r2SCAN meta-GGA gives Sc$_{3}$Ge$_{2}$S (#71) a superconducting critical temperature T$_{c}$ at μ* = 0.10 of 0.18 K and a superconducting critical temperature T$_{c}$ at μ* = 0.16 of 0.00 K. PBEsol + spin-orbit coupling gives Rb$_{2}$Au$_{3}$ (#71) a superconducting critical temperature T$_{c}$ at μ* = 0.10 of 0.00 K and a superconducting critical temperature T$_{c}$ at μ* = 0.16 of 0.00 K. r2SCAN meta-GGA predicts that V$_{2}$GeC MAX phase has a superconducting critical temperature T$_{c}$ at μ* = 0.10 of 3.5 K and a superconducting critical temperature T$_{c}$ at μ* = 0.16 of 0.96 K. r2SCAN meta-GGA gives 3R-CaSi$_{2}$ a superconducting critical temperature T$_{c}$ at μ* = 0.10 of 0.00 K and a superconducting critical temperature T$_{c}$ at μ* = 0.16 of 0.00 K. r2SCAN meta-GGA gives TiTaC$_{2}$ (#123) a superconducting critical temperature T$_{c}$ at μ* = 0.10 of 4.7 K and a superconducting critical temperature T$_{c}$ at μ* = 0.16 of 1.5 K. r2SCAN meta-GGA gives Mg$_{4}$Ir$_{7}$As$_{6}$ (#229) a superconducting critical temperature T$_{c}$ at μ* = 0.10 of 3.5 K and a superconducting critical temperature T$_{c}$ at μ* = 0.16 of 1.6 K. PBEsol + spin-orbit coupling predicts that ZrPd$_{2}$Pt$_{5}$ (#139) has a superconducting critical temperature T$_{c}$ at μ* = 0.10 of 0.00 K and a superconducting critical temperature T$_{c}$ at μ* = 0.16 of 0.00 K. r2SCAN meta-GGA gives LaNi$_{2}$Al$_{3}$ (#63) a superconducting critical temperature T$_{c}$ at μ* = 0.10 of 0.00 K and a superconducting critical temperature T$_{c}$ at μ* = 0.16 of 0.00 K. PBEsol + spin-orbit coupling predicts that AuCu3-type LaSn$_{3}$ has a superconducting critical temperature T$_{c}$ at μ* = 0.10 of 4.6 K and a superconducting critical temperature T$_{c}$ at μ* = 0.16 of 2.6 K. r2SCAN meta-GGA gives CaF2-type NiSi$_{2}$ a superconducting critical temperature T$_{c}$ at μ* = 0.10 of 0.00 K and a superconducting critical temperature T$_{c}$ at μ* = 0.16 of 0.00 K. r2SCAN meta-GGA gives Sc2GeSe (R-3m) a superconducting critical temperature T$_{c}$ at μ* = 0.10 of 0.00 K and a superconducting critical temperature T$_{c}$ at μ* = 0.16 of 0.00 K. PBEsol + spin-orbit coupling predicts that rock-salt CdTe has a superconducting critical temperature T$_{c}$ at μ* = 0.10 of 5.3 K and a superconducting critical temperature T$_{c}$ at μ* = 0.16 of 3.6 K.